Q: What does r²SCAN+rVV10 with HSE06 band edges give for a HoMg(110) contact on AlGaN2(100) [wurtzite (11-20)], lattice match 2 (remark: this method failed a lab check: a barrier's change between two metals on one substrate; 4f levels left out)?
A: The Ec − EF at the interface is 1.83 eV and the EF − Ev at the interface is 2.56 eV.

Q: What does r²SCAN+rVV10 give for I4/mcm CuAl2(101) on Cmmm BiTi8O7(010)?
A: The work of separation per unit area is 1.64 J m⁻², the shortest interatomic distance across the interface is 2.76 angstrom and the work function difference (film minus the substrate) is 1.43 eV.

Q: What does r²SCAN+rVV10 with HSE06 band edges give for P63/mmc WS2(0001) on I-42m Cu2WS4(001)?
A: The valence band step from the substrate to the film is 0.880 eV and the conduction band step from the substrate to the film is 0.0824 eV.

Task: estimate the r²SCAN+rVV10 with HSE06 band edges result for YOF(0001) with a Mg3Sb2(0001) overlayer.
Answer: valence band step from the substrate to the film 5.64 eV and conduction band step from the substrate to the film -0.499 eV

Q: What does r²SCAN+rVV10 with HSE06 band edges give for a bilayer with HfSe2 on top of PtS2?
A: The conduction band step from the bottom layer to the top layer is -0.487 eV.

Q: What does r²SCAN+rVV10 give for CoAl(110)/Hf(10-11), lattice match 3?
A: The work of separation per unit area is 4.21 J m⁻², the shortest interatomic distance across the interface is 2.45 angstrom and the work function difference (film minus the substrate) is 0.973 eV.

Q: What does r²SCAN+rVV10 with HSE06 band edges give for InAs(100) with a HfS2(0001) overlayer?
A: The valence band step from the substrate to the film is -1.48 eV and the conduction band step from the substrate to the film is 0.0711 eV.

Task: estimate the r²SCAN+rVV10 result for LaSn3(110)/ZnSe(110) (remark: this method failed a lab check: work of separation).
Answer: work of separation per unit area 0.738 J m⁻²

Q: What does r²SCAN+rVV10 give for Te2SO7(010)/CaMg2Sb2(10-11)?
A: The work of separation per unit area is 0.295 J m⁻², the shortest interatomic distance across the interface is 2.05 angstrom and the potential step due to the interface dipole is 0.660 eV.

Task: estimate the r²SCAN+rVV10 result for cubic GeTe(110)/B2O3(01-11).
Answer: work of separation per unit area 0.207 J m⁻², shortest interatomic distance across the interface 3.26 angstrom and potential step due to the interface dipole 0.0190 eV

Task: estimate the r²SCAN+rVV10 result for Cu3Ge(001)/Cu(100), lattice match 2.
Answer: work of separation per unit area 2.90 J m⁻², shortest interatomic distance across the interface 2.41 angstrom and work function difference (film minus the substrate) 0.0901 eV

Task: estimate the r²SCAN+rVV10 with HSE06 band edges result for P21/m HfS3(001) on Pnnm RuSb2(110).
Answer: valence band step from the substrate to the film -0.550 eV and conduction band step from the substrate to the film 0.866 eV